Computed values

intermetallic Au3Mg2Zn (P-3m1, #164)
functional: SevenNet-l3i5 (machine-learned potential)
E_f: -0.49 eV/atom

hafnium zirconium niobium nitride (HfZrNbN3) (P3m1, #156)
functional: GGA-PBEsol
E_f: -1.67 eV/atom

SnZnSSe (R3m, #160), 2D sheet, 1 layer
functional: rVV10
remark: doubtful: it includes the strain energy of another functional's geometry
E_f: -0.45 eV/atom

SnC3Si12 (P3m1, #156)
functional: PET-OMat-S (machine-learned potential)
E_f: 0.28 eV/atom

WGeSi (C2/m, #12)
functional: PET-MAD-S 1.6 (machine-learned potential)
E_f: -0.07 eV/atom

α-quartz SiO2
functional: r²SCAN+D4
remark: doubtful: it includes the strain energy of another functional's geometry
E_f: -3.09 eV/atom
measured: formation enthalpy -3.146 eV/atom (alpha quartz, single crystal, 298.15 K)

niobium molybdenum tungsten telluride (NbMo2WTe8) (Pm, #6)
functional: PET-MAD-S 1.6 (machine-learned potential)
remark: doubtful: it includes the strain energy of another functional's geometry
E_f: -0.27 eV/atom

1T-HfS2 (P-3m1, #164)
functional: PET-OMAD-S+D3(BJ) (machine-learned potential)
E_f: -1.72 eV/atom

AlCu (R-3m)
functional: r²SCAN+D3(BJ)
remark: doubtful: it includes the strain energy of another functional's geometry
E_f: -0.12 eV/atom
measured: AlCu (C2/m): formation enthalpy -9.8 kcal/mol (298 K)

ordered CsCl0.5Br0.5 (R-3m, #166)
functional: GGA-PBE
E_f: -1.95 eV/atom

Al2B2As3Sb (Cm)
functional: PBEsol+D3(BJ)
remark: doubtful: it includes the strain energy of another functional's geometry
E_f: 0.06 eV/atom

CsKSe3 (Cmc21)
functional: GGA-PBE
E_f: -0.82 eV/atom

beta-InSe
functional: PBE+D3(BJ)
E_f: -0.48 eV/atom
measured: InSe (phase not stated): formation enthalpy -118 kJ/mol (powder, 298.15 K, uncertainty 13 kJ/mol, auxiliary data not documented, oxygen combustion calorimetry)

Mo2S2SeTe (Pm), sheet, 1 layer
functional: SevenNet-0+D3(BJ) (machine-learned potential)
E_f: -0.67 eV/atom

intermetallic TiNbRu2 (Fm-3m, #225)
functional: optB88-vdW
remark: doubtful: it includes the strain energy of another functional's geometry
E_f: -0.48 eV/atom

PdNiGeSi (Pmn21, #31)
functional: PET-OMat-S (machine-learned potential)
E_f: -0.38 eV/atom

β-NaFeO2-type ZnGeN2
functional: PBE+D3
remark: doubtful: it includes the strain energy of another functional's geometry
E_f: -0.38 eV/atom

HfSnSO3 (Cm, #8)
functional: r²SCAN
E_f: -2.28 eV/atom

HfZr2TiO8 (I-42m)
functional: MACE-MPA-0 (machine-learned potential)
E_f: -3.47 eV/atom

NaCl-type MgSe
functional: GGA-PBEsol
E_f: -1.26 eV/atom
measured: formation enthalpy -272 kJ/mol (NaCl type (B1), 298 K)

ordered Sr1.5Ca1.5AuZn (Amm2, #38)
functional: GGA-PBEsol
E_f: -0.39 eV/atom

ZrWC (P3m1)
functional: GGA-PBEsol
E_f: -0.39 eV/atom

ordered Bi2S1.5Te1.5 (C2/m, #12), 2D sheet, 1 layer
functional: PBE+D3(BJ)
E_f: -0.26 eV/atom

ordered Ta0.6Nb0.4C (Cm, #8)
functional: GGA-PBEsol
E_f: -0.23 eV/atom

ordered Sn0.25Si0.25Ge0.5O2 (P2/m, #10)
functional: revTPSS
remark: doubtful: it includes the strain energy of another functional's geometry
E_f: -1.91 eV/atom

ordered Mg0.5Cd0.5ZnSnO4 (Pm, #6)
functional: GGA-PBE
E_f: -1.59 eV/atom

intermetallic MoAg (P21/m, #11)
functional: GGA-PBE
remark: doubtful: it includes the strain energy of another functional's geometry
E_f: 0.44 eV/atom

aluminum gallium oxide (AlGaO3) (R3c, #161)
functional: SevenNet-l3i5+D3(BJ) (machine-learned potential)
E_f: -2.50 eV/atom

platinum palladium silicide (PtPd3Si4) (Cmc21, #36)
functional: LAK
remark: doubtful: it includes the strain energy of another functional's geometry
E_f: -0.39 eV/atom

Hf5Zr3C2N6 (Pm)
functional: revTPSS
remark: doubtful: it includes the strain energy of another functional's geometry
E_f: -1.70 eV/atom

sulvanite Cu3VS4 (P-43m, #215)
functional: GGA-PBEsol
E_f: -0.63 eV/atom

intermetallic TiGa3 (Pm-3m, #221)
functional: r²SCAN+SOC
remark: doubtful: it includes the strain energy of another functional's geometry
E_f: -0.33 eV/atom